Crystal  Space group  Case  Theory  Remark  Result  experimental value
Mg2HfTiN4  P2/m  -  r2SCAN+rVV10  -  density 6.57 g/cc; energy relative to the most stable decomposition products 30 meV per atom; cohesive energy of the solid 5.96 eV atom⁻¹  -
ordered Hg0.2Cd0.8Se  P3m1  Cu in an interstitial position  r2SCAN+rVV10  may include the filling of a band  interstitial copper binding energy -1.29 eV  -
RuSbS  Pbca  -  r2SCAN+rVV10  -  magnetic moment 0.00 μB per atom  -
CrMoO6  P21/m  -  r2SCAN+U+rVV10  -  elastic shear modulus 38 GPa; Young's modulus 88 GPa  -
Sr16Bi7PdPtSc7O48  P-1  (11-1) surface  DFT (r2SCAN)  may be polar  surface energy γ 1.31 J m⁻²  -
VO2  C2/c  -  r2SCAN+U  -  density 3.85 g/cc; energy relative to the most stable decomposition products 22 meV per atom  VO2 (P21/c): density 4.65 g/cm³
Th4Ru3  I-43d  -  DFT (r2SCAN)  -  E_form -0.48 eV atom⁻¹  -
NbNiAl  F-43m  (331) slab, no spin  DFT (r2SCAN)  may be polar  surface energy γ 2.52 J m⁻²  -